First-principles data

| Formula | Symmetry | Method | Result |
|---|---|---|---|
| gallium monochloride | C2/m, No. 12 | HSE06+D3 | net moment 0.0 μB/atom |
| (1 1 1)-oriented B33 ZrAl surface | - | r2SCAN meta-GGA | work function 4.1 eV |
| AlGaAsP with a thickness of 1.42 µm and a doping concentration of 1 × 10¹⁵ cm⁻³ | - | DFT (PBEsol) | energy above the binaries 24.0 meV per atom |
| C in Al4Ga32N36 | - | VASP (PBE+U) | level above the valence edge 0.9118 eV; barrier to hole capture 0.219 eV; log10 of the hole capture coefficient -6.60 cm³/s; DLTS peak temperature 408 K |